Simulation summary

compound  symmetry  system  method  remark  result  measured
SrSnP  P4/nmm  neutral Sr vacancy (VSr), periodic cell with 24 atoms  r²SCAN  -  mean outward NN displacement Δr around the defect 0.013 Å; largest displacement of a host atom 0.060 Å  -
KHg2  Imma  (110) surface, 10.8 Å film  LDA  -  work function φ 3.06 eV  -
TaNbO$_5$  Pmn2$_1$  (1 0 0) surface plane, 3.8 Å thick film  PBEsol  -  surface energy 0.61 J/m2  -
SnC  Pnnm  (001) surface, 7.1 Å film  PBE  -  work function φ 4.45 eV  -
MgCuAl2  Cmcm  (001) surface, 3.5 Å film  PBEsol  -  work function φ 4.11 eV  -
rock-salt TiN  Fm$\bar{3}$m  -  LDA  doubtful: it includes the strain energy of another functional's geometry  formation energy -2.19 eV atom⁻¹  formation enthalpy -80.5 kcal/mol, or -1.75 eV/atom (face-centred cubic)
β-Si$_3$N$_4$  -  C replacing N (CN) (site 1 of 2), on 1 of 24 sublattice sites  PBE0@PBE  -  computed E$_{LUMO}$ − E$_{HOMO}$ 2.989 eV; total spin moment per cell 1 μB; maximum local spin moment 0.227 μB  -
Ta$_2$NbSi$_6$  C222  (0 0 1) surface plane, 6.6 Å thick film  r²SCAN  -  electronic DOS in a window of about ±0.2 eV centered on the Fermi energy 0.798 states/eV per atom  -